{"compound": "orthorhombic Ca2RhCuGa", "space_group": "Imm2", "system": "at 0.5 GPa", "method": "r2SCAN", "average DOS within approximately ±0.2 eV of the Fermi level [states/eV per atom]": 0.471}
{"compound": "trigonal Lu3Ag2Al", "space_group": "P-3m1", "system": "on the lattice of Y3Ag2Al", "method": "LAK", "average DOS within approximately ±0.2 eV of the Fermi level [states/eV per atom]": 0.617}
{"compound": "Gd2Ni2GeSi", "space_group": "P-6m2", "method": "HISS", "average DOS within approximately ±0.2 eV of the Fermi level [states/eV per atom]": 0.415, "spin polarization around the Fermi energy [%]": -50.17, "maximum spin magnetic moment on a single atom [μ_B]": 7.088}
{"compound": "Ca3InO", "space_group": "Pm-3m", "method": "PBEsol", "average DOS within approximately ±0.2 eV of the Fermi level [states/eV per atom]": 0.701, "directionally averaged bare plasma frequency [eV]": 3.578, "product of resistivity and electron mean free path, averaged over directions [10⁻¹⁶ Ω m²]": 15.62}